compound  symmetry  theory  result
Mn7SbO12As  Imma, orthorhombic  r²SCAN+U  spontaneous magnetization 0.23 T
CsNa2CeI6  R3  r²SCAN+U  spontaneous magnetization 0.026 T
AgCu2Pd8  C2/m, monoclinic  r²SCAN  spontaneous magnetization 0.041 T; P(EF) -10 %
Ni2Fe3TiP6O24  R3, rhombohedral  r²SCAN+U  spontaneous magnetization 0.50 T; P(EF) 50 %
NbMn2B4  Immm  r²SCAN  spontaneous magnetization 0.88 T; P(EF) -26 %
Ga16Co7Ti6  I4/mmm, tetragonal  r²SCAN  spontaneous magnetization 0.072 T; P(EF) -60 %
C10H14F6N2O4V2  P-1  r²SCAN+rVV10  spontaneous magnetization 0.067 T
La6Co2C  C2/m  r²SCAN+rVV10  spontaneous magnetization 0.021 T; P(EF) 6 %
Al2FeCr  Fm-3m, cubic  r²SCAN  spontaneous magnetization 0.74 T; P(EF) -37 %
Tl3CaCu2F9  P-3m1  r²SCAN  spontaneous magnetization 0.10 T; P(EF) -100 %
In2Ni3La  P-62m, hexagonal  r²SCAN  spontaneous magnetization 0.049 T; P(EF) -4 %
Gd6BCl12  R-3, rhombohedral  r²SCAN+rVV10  spontaneous magnetization 0.98 T